Computed values

DFT-HSE06 run on LaAg2Sn (10-10) (space group P6_3/mmc, #194), t_film = 12.4 Å finished: calculated E_g = 0.00 eV
r2SCAN+rVV10 run on Y3ScIn4 (1 1 0) (space group P4/mmm, #123), t_film = 12.9 Å finished: γ_surf = 1.12 J/m^2
DFT-PBEsol run on Na2Li2HfO4 (0 0 1) (space group C2/m, #12), t_film = 6.1 Å finished: γ_surf = 0.47 J/m^2
DFT (LDA) run on Ti4Ga2CN (space group P-3m1, #164), Pb on the Ti site (Pb(Ti)) (next to 3 C), on 1 of 16 sublattice sites (remark: doubtful: it includes the strain energy of another functional's geometry) finished: ΔE_sub = 5.34 eV
DFT-HSE06 run on ordered Cs0.5Rb0.5NaCuP (space group Pm, #6) finished: ΔH_f = -0.37 eV per atom
DFT (LDA) run on Na2H6PtO6 (space group P-3, #147), atomically thin sheet, layer number N = 1 finished: VBM depth below vacuum = 5.03 eV
WC run on cadmium diarsenide (0 0 1) (space group P4_12_12, #92), t_film = 5.1 Å finished: VBM depth below vacuum = 4.57 eV
DFT-PBEsol run on rhombohedral holmium oxyfluoride (10-11), t_film = 6.4 Å (remark: doubtful) finished: calculated E_g = 0.49 eV
HLE16 run on Sr2CaO3 (10-10) (space group P-3m1, #164), t_film = 12.3 Å finished: VBM depth below vacuum = 3.67 eV
DFT-r2SCAN run on Zr4CuC2N (11-20) (space group R-3m, #166), t_film = 4.9 Å finished: calculated E_g = 0.00 eV
DD-PBE0 run on CoSb2-type iridium pernitride finished: calculated widest band gap in the vicinity of the Fermi level = 0.746 eV, calculated ε(lowest unoccupied) − ε(highest occupied) = 0.746 eV
DFT-HSE06 run on SrYF5 (space group C2/c, #15), H on the F site (H(F)) (2-fold site), on 1 of 20 sublattice sites finished: calculated widest band gap in the vicinity of the Fermi level = 6.928 eV, calculated ε(lowest unoccupied) − ε(highest occupied) = 6.928 eV